DFT results

Formula	Theory	ρ [g cm⁻³]	Formation energy with respect to competing phases [meV atom⁻¹]	Energy of cohesion [eV/atom]	experimental value
α-silver vanadium trioxide	r²SCAN	4.76	5	5.06	AgVO3 (orthorhombic): density = 5200 kg/m³